- ordered Ga0.4Al0.6P0.4As0.6 in R3m, No. 160, uniaxial [1-100] strain of +3%: DFT-PBEsol average lateral strain -0.711 %
- MgZn3S2Se2 in P3m1: optB88-vdW reciprocal of the direction-averaged inverse hole effective mass 0.441 mₑ
- Ba2NbTiO6 in P4/mmm, No. 123: DFT-PBE formation energy per atom -3.02 eV atom⁻¹
- hexagonal Ag2O in P-3m1, No. 164, +4.5% (0001) biaxial strain: DFT-r2SCAN lowest zone-centre optic mode frequency (negative when imaginary) 132.6 cm-1
- CoPdF4 in Cmmm, No. 65: DFT-PBE formation energy per atom -1.40 eV atom⁻¹
- Y2Al3BN6 in P3m1: PBE0 calculated band-gap energy 3.61 eV
- TiWRu3Ni3 in Pmm2, No. 25: DFT-PBE calculated band-gap energy 0.00 eV
- ordered Na0.5Li0.5CuO2 in P-1, No. 2: DFT-PBE bulk modulus B 69 GPa
- ordered Sn0.2Si0.3Ge0.5 in I-4m2, No. 119, +2.4% (001) biaxial strain: DFT-PBEsol average volume per atom 24.5 Å^3/atom
- Al6As5Sb in P3m1, +0.5% biaxial strain in the (0001) plane: DFT-PBE lattice constant a 4.132 Å, cell parameter along the c axis 20.12 Å, theoretical density 3.674 g/cm3, average nearest-neighbour interatomic distance 2.497 Å, shortest As–X distance (X in the first shell) 2.481 Å, longest As–neighbour distance in the first coordination sphere 2.514 Å
- ordered In0.25Ga0.75P in P3m1, No. 156: DFT-PBEsol conduction-band effective mass 0.18 mₑ
- ZnSiN2 in P3m1, No. 156: DFT-PBEsol reciprocal of the direction-averaged inverse hole effective mass 0.615 mₑ, G_H 94.47 GPa, polycrystalline Young's modulus (Hill) 242.0 GPa, elastic stiffness c11 319.6 GPa, elastic stiffness c12 125.5 GPa
- Mn2NBr in R-3m: DFT-r2SCAN (remark: not the ground state) magnetic moment 2.45 Bohr magnetons per atom
- LaAgOTe in P3m1, No. 156: MACE-MPA-0 (machine-learned potential) average volume per atom 25.9 Å^3/atom
- In3Al3PSb5 in P3m1, No. 156: rev-vdW-DF2 average volume per atom 31.6 Å^3/atom
- Si4Ge3C in P-43m, No. 215, +1.5% (001) biaxial strain: r2SCAN+rVV10 DOS at E_F 0.034 states/eV per atom, E_strain 4.860 meV/atom, average in-plane stress (tensile positive) 2.836 GPa